Simulation summary

Sr2CaAl (P4mm) / r²SCAN / modulus of elasticity in shear 15.5 GPa / E 37.0 GPa / Poisson ratio (ν) 0.19 / density 2.53 g cm⁻³ / bulk modulus (K) 19.8 GPa / universal anisotropy index A^U 0.05
Zr3Al (Pm-3m) / r²SCAN / reflectivity for light of wavelength 450 nm 59 % / reflectivity for light of wavelength 550 nm 59 % / reflectivity for light of wavelength 633 nm 52 % / reflectivity for light of wavelength 650 nm 53 %
Ti2Fe2Ni2GaAl (P-4m2) / r²SCAN / electric field gradient Vzz at Fe -0.15 ×10²¹ V/m² / quadrupole asymmetry parameter for iron 0.46 / electric field gradient Vzz at Ni -0.59 ×10²¹ V/m² / quadrupole asymmetry parameter for nickel 0.87 / Ni quadrupolar coupling constant CQ (absolute value) 2.32 MHz / Ni NQR frequency ν_NQR (highest line) 1.30 MHz
Zr2RhSi (Amm2) / r²SCAN / calculated band gap Eg 0.00 eV
V4RuGa (P4/mmm) / r²SCAN / net magnetic moment μ 0.00 μB/atom
Bi2CuO4 (I4/mmm) / r²SCAN / electron effective mass m* 0.80 m_e
ZrV2O6 (Cm) / r2SCAN+U / C44 90.7 GPa / C55 90.2 GPa / C66 47.3 GPa / C15 4.2 GPa / C25 -26.5 GPa / C35 -48.3 GPa
PtPoBr2 (P21/m) / r2SCAN+rVV10 / V/N 26.8 Å³/atom
BaSrBiO4 (I4mm) / r²SCAN / n(O 2p) per atom summed over filled states 5.1 / O 2p-band center vs. EF (occupied states) -3.43 eV
La2Cu3Si (Fmmm) / r²SCAN / ε′(633 nm) -7.8 / imaginary part of the dielectric constant at a wavelength of 633 nm 15
Cs2LiYAt6 (Fm-3m) / r2SCAN+rVV10 / electric field gradient Vzz at Cs 0.00 ×10²¹ V/m² / electric field gradient Vzz at Li 0.00 ×10²¹ V/m² / electric field gradient Vzz at Y 0.00 ×10²¹ V/m² / electric field gradient Vzz at At 37.3 ×10²¹ V/m² / quadrupole asymmetry parameter for astatine 0.00
TmCo2Ge2 (I4/mmm) / r²SCAN / Ge quadrupolar coupling constant CQ (absolute value) 30.0 MHz / Ge NQR frequency ν_NQR (highest line) 5.01 MHz
CaEuAu2Ge2 (Imm2) / r²SCAN / Eu quadrupolar coupling constant CQ (absolute value) 62.1 MHz / Eu NQR frequency ν_NQR (highest line) 18.6 MHz / electric field gradient Vzz at Ge 6.90 ×10²¹ V/m² / quadrupole asymmetry parameter for germanium 0.12 / Ge quadrupolar coupling constant CQ (absolute value) 32.7 MHz / Ge NQR frequency ν_NQR (highest line) 5.45 MHz
Na2BaPu2O7 (I4/mmm) / HSE06 / calculated minimum direct energy gap 2.73 eV
NaIn(PO4)F (C2/c) / r²SCAN / energy separation ΔE to the next valence band 0.01 eV
PdPtAu2 (R3m) / r²SCAN / E_form -0.01 eV/atom